Calculations on Ag5Cu3 (space group I4mm) with r2SCAN+D3(BJ)-ATM yield a calculated band gap of 0.00 eV.
Calculations on Ba6Ni5Se15 (space group #155) with HSEsol (remark: doubtful: a missing or small moment may come from starting with too little spin, or none) yield a calculated band gap of 0.00 eV.
Calculations on Sc4SbS2 (space group #63) (-1.5% biaxial strain in the (001) plane) with r2SCAN yield a calculated band gap of 0.00 eV.
Calculations on Mg4SnS3Te2 (space group #160) with optB88-vdW yield a calculated band gap of 0.55 eV.
With GW (G0W0@r2SCAN), we obtain for Pb4CdS3Se2 (space group #139) (+1.2% uniaxial strain along [001]) a calculated band gap of 0.95 eV.
With LDA, we obtain for Ni3PdSn3 (space group #8) a calculated band gap of 0.00 eV.
Calculations on Mg4HgTe5 (space group R-3m) (at 4 GPa) with TASK yield a calculated band gap of 0.00 eV.
Calculations on NaInHfF6 (space group P312) (+2% biaxial strain in the (10-10) plane) with HSE06 yield a calculated band gap of 5.66 eV.
Calculations on Ta2RuCo (space group #123) (at 12 GPa) with WC yield a calculated band gap of 0.00 eV.
Calculations on Na2LiCa6N3Te3 (space group C2/m) (on the lattice of Na2LiCa6N3Se3) with HSE06 yield a calculated band gap of 1.04 eV.
With HSE06+D3(BJ), we obtain for AsSe (space group #15) (at 4.5 GPa) a calculated band gap of 1.19 eV. In the lab, AsSe (amorphous) at ambient pressure shows an optical gap of 1.55 eV (298 K, glass; edge at 15% transmission, 0.178 cm thick (absorption about 8 cm-1), optical transmission).
With HISS, we obtain for CFN (space group #107) (at 4 GPa) a calculated band gap of 8.62 eV.
Calculations on BaPbBr (space group #166) with HSE06+D3(BJ) yield a calculated band gap of 0.00 eV.
Calculations on Mg2Cd2ZnS5 (space group #44) with r2SCAN0 yield a calculated band gap of 4.09 eV.
With LDA, we obtain for Ta4Ru2NiAl9 (space group P4mm) a calculated band gap of 0.00 eV.
Calculations on LaYO3 (space group #187) (+1.6% biaxial strain in the (0001) plane) with RS-DDH yield a calculated band gap of 4.11 eV.
With HSE06, we obtain for VPd2Au (space group #166) a calculated band gap of 0.00 eV.
Calculations on SrMg5Te6 (space group #12) with HSE06 yield a calculated band gap of 1.56 eV.
With HSE06+D3, we obtain for Kr (space group P63/mmc) a calculated band gap of 8.65 eV. In the lab, Kr (solid, Fm-3m) shows a band gap of 11.7 eV.
Calculations on KNaCdSnS4 (space group #82) (+1.5% shear strain between [100] and [001]) with TASK yield a calculated band gap of 3.62 eV.
Calculations on GeC2P4 (space group Pn-3m) with PBEsol yield a calculated band gap of 0.00 eV.
With HSE06, we obtain for Mg4ScSe5 (space group I4/mmm) a calculated band gap of 0.00 eV.
With HSEsol, we obtain for InB3N2Sb2 (space group #25) a calculated band gap of 0.00 eV.
Calculations on Cd3SnSeTe3 (space group #160) with HSE06 yield a calculated band gap of 0.00 eV.